First-principles data

With r2SCAN+rVV10, we obtain for P3112 V6C5(0001) on Pbcn CaB2O4(101) (remark: this method failed a lab check: work of separation) a work of separation W$_{sep}$ of 0.98 J/m^2.

Calculations on La$_{3}$Sn$_{7}$ on top of Si(110) with r2SCAN meta-GGA yield a γ$_{int}$ of 0.51 J/m^2.

With r2SCAN+rVV10, we obtain for a rutile RuO$_{2}$(110)/cubic Li$_{3}$Sb(110) junction (remark: this method failed a lab check: work of separation) a work of separation W$_{sep}$ of 2.49 J/m^2.

Calculations on PtPb4 on β-Ga2O3(100) with r2SCAN with HSE06 band edges (remark: this method failed its lab check) yield an n-type barrier height of 0.52 eV and a p-type barrier height of 3.67 eV.